When MoS3 (Imma) (biaxially strained by -2% in the (001) plane) is calculated with PBEsol, the lowest optical phonon frequency at Γ (imaginary shown as negative) is -180.9 cm-1. We ran PET-OMAD-S (machine-learned potential) on TaLu3N4 (Cmmm) and found that its lowest optical phonon frequency at Γ (imaginary shown as negative) is 103.3 cm-1. When Mo4CoNb (Cmm2) (+2.4% (001) biaxial strain, out-of-plane dimension fixed) is calculated with r²SCAN, the lowest optical phonon frequency at Γ (imaginary shown as negative) is -44.51 cm-1. When Sc2Se (I4/mmm) is calculated with PBEsol, the lowest optical phonon frequency at Γ (imaginary shown as negative) is 117.5 cm-1. We ran PET-OMat-S (machine-learned potential) on beta-W (+1.5% (001) biaxial strain, out-of-plane dimension fixed) and found that its lowest optical phonon frequency at Γ (imaginary shown as negative) is 93.85 cm-1. We ran PET-OMAD-S (machine-learned potential) on VNbTaN3 (Amm2) and found that its lowest optical phonon frequency at Γ (imaginary shown as negative) is 152.0 cm-1. When AlIn5As6 (R3) is calculated with PBEsol, the lowest optical phonon frequency at Γ (imaginary shown as negative) is 40.61 cm-1. We ran SevenNet-l3i5 (machine-learned potential) on AlTaIn2B8 (P6/mmm) and found that its lowest optical phonon frequency at Γ (imaginary shown as negative) is -38.52 cm-1. We ran MACE-MPA-0+D3(BJ) (machine-learned potential) on Pt3HfS8 (P-3m1) (+3% (0001) biaxial strain, out-of-plane dimension fixed) and found that its lowest optical phonon frequency at Γ (imaginary shown as negative) is 13.39 cm-1. When HfZrTiS6 (P312) is calculated with rVV10, the lowest optical phonon frequency at Γ (imaginary shown as negative) is 54.22 cm-1. When In4Sb3Bi (P-43m) is calculated with PBEsol+D3, the lowest optical phonon frequency at Γ (imaginary shown as negative) is 28.53 cm-1. We ran optPBE-vdW on ceria (CeO2) (Fm-3m) (+1.5% biaxial strain in the (111) plane, other dimensions held) and found that its lowest optical phonon frequency at Γ (imaginary shown as negative) is 235.5 cm-1. We ran PBEsol on NiAs-type TiSe (biaxially strained by +2% in the (11-20) plane) and found that its lowest optical phonon frequency at Γ (imaginary shown as negative) is 165.5 cm-1. When In2Ir2B (Immm) (pressurized to 4.5 GPa) is calculated with MACE-MPA-0 (machine-learned potential), the lowest optical phonon frequency at Γ (imaginary shown as negative) is 81.37 cm-1. When Ga3InP2Sb2 (P3m1) is calculated with PBEsol, the lowest optical phonon frequency at Γ (imaginary shown as negative) is 36.19 cm-1. When Hg5S3SeTe (R3m) is calculated with r²SCAN, the lowest optical phonon frequency at Γ (imaginary shown as negative) is 13.87 cm-1. When 2H-WSe2 (applied [11-20]–[0001] shear of +4.5%) is calculated with GFN1-xTB (tight binding) (remark: doubtful: it relaxed to a cell whose proportions differ from the given one's by over 8%), the lowest optical phonon frequency at Γ (imaginary shown as negative) is 19.77 cm-1. We ran rVV10 on Ti2SnS5Se (P3m1) (on the lattice of Hf2SnS5Se) and found that its lowest optical phonon frequency at Γ (imaginary shown as negative) is -93.26 cm-1. We ran r²SCAN on Ge3Si2C (P3m1) (biaxially strained by -1% in the (10-10) plane) and found that its lowest optical phonon frequency at Γ (imaginary shown as negative) is 74.27 cm-1. We ran HSE06 on MnTa5 (P4/mmm) and found that its lowest optical phonon frequency at Γ (imaginary shown as negative) is 70.29 cm-1. We ran r²SCAN on β-NaFeO2-type MgSiN2 (biaxially strained by +0.75% in the (100) plane) and found that its lowest optical phonon frequency at Γ (imaginary shown as negative) is 222.8 cm-1, its average ε_∞ is 4.091 and its direction-averaged n(0) is 2.022. When SnSeS4 (P2/m) (pressurized to 8 GPa) is calculated with optB88-vdW, the lowest optical phonon frequency at Γ (imaginary shown as negative) is 85.59 cm-1. When GaCdLiTe3 (Cm) is calculated with PBEsol, the lowest optical phonon frequency at Γ (imaginary shown as negative) is 33.68 cm-1. When KCu4P3 (R-3m) is calculated with PET-OMat-S (machine-learned potential), the lowest optical phonon frequency at Γ (imaginary shown as negative) is 65.59 cm-1. We ran PBEsol on Sc4S (R-3m) (pressurized to 1 GPa) and found that its lowest optical phonon frequency at Γ (imaginary shown as negative) is 81.56 cm-1. When thortveitite-type Sc2Ge2O7 (biaxially strained by +1.5% in the (100) plane) is calculated with PBEsol, the lowest optical phonon frequency at Γ (imaginary shown as negative) is -68.23 cm-1. We ran SevenNet-l3i5 (machine-learned potential) on Ta8Pd (I4/mmm) (at 3 GPa) and found that its lowest optical phonon frequency at Γ (imaginary shown as negative) is 60.73 cm-1. We ran PET-OMat-S (machine-learned potential) on B3N2P (I-4m2) (+4.5% uniaxial strain along [100], other dimensions held) and found that its lowest optical phonon frequency at Γ (imaginary shown as negative) is 306.8 cm-1. When Ti3TaNb2W3Al3 (Imm2) is calculated with r²SCAN, the lowest optical phonon frequency at Γ (imaginary shown as negative) is 86.86 cm-1. When GeP (R3m) is calculated with optB88-vdW, the lowest optical phonon frequency at Γ (imaginary shown as negative) is 68.34 cm-1. We ran r²SCAN on wurtzite-derived Mg2PN3 and found that its lowest optical phonon frequency at Γ (imaginary shown as negative) is 244.1 cm-1, its κ_l,avg (300 K) is 28.40 W m⁻¹ K⁻¹ and its direction-averaged lattice contribution to the thermal conductivity at room temperature with every element isotopically pure is 29.15 W m⁻¹ K⁻¹. We ran PBEsol on NiAl4Sn (P4/mmm) and found that its lowest optical phonon frequency at Γ (imaginary shown as negative) is 105.1 cm-1.